First-principles data

CaRb$_{2}$H$_{2}$Cl$_{2}$ (P4/mmm), on the lattice of K2CaH2Cl2 by WC (remark: doubtful) -> reciprocal of the direction-averaged inverse hole effective mass 1.966 m_e
CaMnC2O6 (R-3) by DFT (PBEsol) -> volume per atom 11.1 Å3/atom
Cr$_{3}$CuCs$_{2}$F$_{12}$ (R-3m) by PBE+U -> formation energy -2.90 eV per atom
zinc-blende AlAs (F-43m), -0.75% biaxial strain in the (001) plane by GLLB-SC -> calculated energy gap 2.50 eV [experiment: unstrained AlAs (F-43m): band gap 2.2 eV (298 K)]
Ge3S4Se2 (P-3m1) by PBE+D3(BJ) (remark: without LO-TO splitting) -> highest phonon wavenumber at q = 0 (without LO–TO splitting) 388 cm^-1
GaAs by GW (G₀W₀@PBE) -> calculated energy gap 1.35 eV [experiment: band gap 1.42 eV (sphalerite, 298 K)]
AlN (Fm-3m), -1.6% biaxial strain in the (111) plane by MEAM (force field) -> lowest zone-center optical phonon frequency (negative if imaginary) 479.3 cm^-1
NbNa$_{3}$O$_{8}$ (I-42m) by SevenNet-l3i5 (machine-learned potential) -> volume per atom 13.6 Å3/atom
AlCuAg$_{2}$ (P3m1) by MACE-MPA-0 (machine-learned potential) -> lowest zone-center optical phonon frequency (negative if imaginary) 54.72 cm^-1
SiGe$_{3}$N$_{4}$O$_{2}$ (P1), +1.6% uniaxial strain along [010], other dimensions held by MACE-MPA-0+D3(BJ) (machine-learned potential) -> E$_{strained}$ − E$_{unstrained}$ 1.888 meV per atom, uniaxial stress σ (positive in tension) 2.780 GPa
ScAl3N4 (P-43m), on the lattice of GaAl3N4 by rVV10 -> electron effective mass 0.71 m_e
ZnMgSe$_{2}$ (R-3m) by DFT-LDA (remark: doubtful) -> reciprocal of the direction-averaged inverse hole effective mass 0.534 m_e
GaAgSSe (Pm) by PBE+D3(BJ) -> lattice constant b 3.786 Å, lattice parameter c 10.41 Å, theoretical density 6.332 g/cm³, β angle of the conventional unit cell 90.18 degrees, shortest bond length from Ag to its first coordination sphere 2.521 Å
matlockite-type BiOBr, +1.5% uniaxial strain along [100], other dimensions held by DFT-LDA -> electron effective mass 0.37 m_e
epsilon-FeSi-type NiSi, +1.5% uniaxial strain along [110] by LDA (VWN) -> DOS within ~0.2 eV of E$_{F}$ 0.343 states/eV per atom
LiOH (P4/nmm) by r²SCAN+D3(BJ) -> electron effective mass 0.69 m_e